DFT results

Formula  Case  Theory  Remark  Cl 2p3/2 core-electron binding energy shift (ΔCEBE) relative to Cl bound to Ti in an isolated TiCl4 molecule [eV]
amorphous InGaZnO4 with 6.9 OH per nm²  Cl atom (bonded to Ti; accepting an H bond from O; one of 3 alike) of intact adsorbed TiCl4, coverage 0.86 per nm²  PBEsol ΔSCF on r2SCAN+rVV10 geometries  not checked against measurements; one small patch, and a learned potential made the glass; the surface is metastable, as it has a lower form; a bond of the surface opens  -2.55